Simulation summary

| formula | symmetry | system | method | result |
|---|---|---|---|---|
| BaCa$_{2}$OSb$_{2}$Sr | I4mm | -1.2% equibiaxial strain in (001) | HSE06 | computed smallest direct gap 1.190 eV; energy relative to the unstrained cell 2.809 meV/atom; mean in-plane stress, positive in tension -1.307 GPa |
| AlIn$_{2}$P$_{3}$ | P6$_{3}$mc | - | HSE06 | computed smallest direct gap 2.052 eV |
| Rb4OBrI | I4mm | lattice parameters set to K4OBrI values | DD-RSH-CAM | computed smallest direct gap 3.877 eV |
| Bi$_{2}$Mg$_{2}$O$_{7}$ | C2/m | in the Mg$_{2}$V$_{2}$O$_{7}$ lattice | HSE06 | computed smallest direct gap 2.250 eV |